| Crystal | Space group | Theory | Result | expt. |
|---|---|---|---|---|
| Suzuki-type Li6MgBr8 | - | hybrid DFT (HSE06) | theoretical band gap 5.98 eV | - |
| BiAl(BO3)2 | R-3 | the RPA on formation and cohesion (on r²SCAN's orbitals) | RPA energy of formation ΔEf -2.52 eV/atom; cohesive energy E_coh from ACFDT-RPA 5.69 eV/atom | - |
| InGaN2 | I-42d, No. 122 | hybrid DFT (HSE06) | formation enthalpy -0.21 eV/atom | - |
| Sc5Al | Cmmm | DFT (r2SCAN) | maximum local moment m_max 0.42 Bohr magnetons; magnetic polarization J 0.00 T; magnitude of the spin polarisation P at the Fermi energy 0.00 %; FM stabilisation energy against the most favourable competing order -7 meV per magnetic atom | - |
| Rh2AgZn3 | Cmmm, No. 65 | DFT (r2SCAN) | V/N 13.9 Å3/atom | - |
| Ag2CdSiSe3S(010) surface | P1, No. 1 | DFT (r2SCAN) | γ_surf 0.33 J/m² | - |
| Ag | Fm-3m | DFT (r2SCAN) | theoretical density 10.36 g/cm³; energy of cohesion 2.87 eV/atom; electronic DOS g(EF) 0.259 per eV per atom | density 10.5 g/cm³ (pure), cohesive energy 284.6 kJ/mol, or 2.95 eV per atom (fcc) |
| V3GeC | Cmcm, No. 63 | DFT (r2SCAN) | bulk modulus B 212 GPa | - |